intermetallic NaMg2Zn2Bi3 (R-3m) was studied in DFT (PBEsol), where its formation energy equals -0.1 eV/atom.

cubic barium titanate was studied in r²SCAN+D3(BJ)-ATM, where its formation energy equals -3.4 eV/atom. When BaTiO3 (P4mm) is measured, the formation enthalpy is -1659.8 kJ/mol (298 K).

Within DFT (PBEsol), Ni7CoSi2Ge2 (Pm) is found to have a formation energy of -0.5 eV/atom.

Within r2SCAN meta-GGA, GdRhGa (Cmcm) (remark: doubtful: it includes the strain energy of another functional's geometry) is found to have a formation energy of -0.9 eV/atom.